First-principles data

- Si(100) (2×1) dimer surface, one NH2 and one H per dimer, NH2 on the same-side atom of successive dimers, reaction N-H* + HfCl4 → N-HfCl3* + HCl (first ligand exchange), 1.18 nm² simulation cell: r2SCAN+rVV10 (remark: this method missed its lab check on barriers; a higher saddle may lie on the way) barrier height referenced to the adsorbed state 1.18 eV, saddle-point energy relative to the separated reactants -0.63 eV, reverse barrier height with respect to an intermediate 0.47 eV, overall activation energy, largest rise from any state to a later one, with desorption included 2.28 eV
- amorphous SiO2 (OH/Si = 1/6, modeled as Si36O75H6), reaction Si-OH + H2 → Si-H + H2O of one molecule with one Si-OH bond, for the bond with the lowest-energy transition state found: r2SCAN+rVV10 (remark: barely checked against measurements; the glass is a bond-switching model; probably about 0.2 eV too low, to judge by coupled cluster on molecules) E_TS − E(lowest state of the molecule beside the bond) 2.15 eV
- amorphous SiO2 with 4.1 OH per nm², carrying the product of O-H* + RuCpEt(CO)2 → O-Ru(C5H5)(CO)2* + C2H6, reaction Ru(C5H5)(CO)2* + H2 → RuH(C5H5)(CO)2* + H* (with that H on an atom that held the fragment, and then RuC7H6O2 leaves to the gas), 1.45 nm² periodic slab model: optB88-vdW//r2SCAN+rVV10 (remark: not checked against measurements; one patch of a glass that a learned potential made; the precursor's own reaction is doubtful; the slab has a lower form) surface reaction barrier starting from the adsorbed state 1.13 eV, E_TS − E(separated reactants) 1.02 eV, energy of the adsorbed products relative to the separated reactants -0.46 eV, reaction energy between isolated reactants and isolated products 0.64 eV, energy of desorption of the volatile product 1.10 eV
- amorphous Ta2O5 film surface with an areal OH density of 4.7/nm², reaction O-H* + RuCpEt(CO)2 → O-RuEt(CO)2* + CpH (RuCpEt(CO)2 = dicarbonyl(cyclopentadienyl)(ethyl)ruthenium), 1.27 nm² periodic slab model: r2SCAN+rVV10 (remark: this method missed its lab check on barriers; one patch of a glass that a learned potential made; the slab has a lower form) surface reaction barrier starting from the adsorbed state 1.41 eV, E_TS − E(separated reactants) 0.27 eV
- clean Ge(001)-2x1, reaction PH3(g) → PH2* + H* (dissociative adsorption) at the two atoms of one dimer (bare Ge and bare Ge), 2.56 nm² simulation cell: RPBE//r2SCAN+rVV10 (remark: r2SCAN+rVV10 missed its lab check on barriers) barrier height referenced to the adsorbed state 0.87 eV, saddle-point energy relative to the separated reactants 0.47 eV, E_a,rev 1.31 eV
- (0001)-oriented β-Si3N4 covered by NH2 and NH species at respective areal densities of 6.0 and 6.0 per nm², etch step (*N)2(*NH)Si(OH) + HCOOH(g) → (*N)(*NH)Si(OCHO)(OH) + *NH (HCOOH breaking the Si-N back bond (to *N)), lateral cell size: 1.50 nm²: HSE06-D3(BJ)//r2SCAN+rVV10 with a CCSD(T) cluster correction (remark: r2SCAN+rVV10 missed its lab check on barriers; a higher saddle may lie on the way) E_act (adsorbed reactants → TS) 1.99 eV, relative TS energy (separated reactants = 0) 1.31 eV, activation barrier in the backward direction from an intermediate 0.19 eV, overall reaction barrier, taken as the greatest climb from any state to one after it 1.99 eV
- bare θ-TaN(0001), ending in Ta, etch step Cl2(g) → 2 Cl (each on 3 Ta) (Cl2 breaking its Cl-Cl bond), in-plane supercell area: 0.89 nm2: r2SCAN+rVV10 (remark: not checked against measurements; no saddle was found; the surface is metastable, as it has a lower form) activation barrier relative to the initial state 0.00 eV
- (2×2) oxygen-covered Ru(0001) surface at 1/4 monolayer coverage in hcp sites, reaction RuCp2 → C10H9Ru* + H* (dissociative adsorption), 1.01 nm² simulation cell: rev-vdW-DF2//r2SCAN+rVV10 (remark: r2SCAN+rVV10 missed its lab check on barriers) barrier height referenced to the adsorbed state 0.34 eV, saddle-point energy relative to the separated reactants -0.51 eV, E_a,rev 0.12 eV, effective energy barrier (largest climb from any state to any later state on the path) 0.34 eV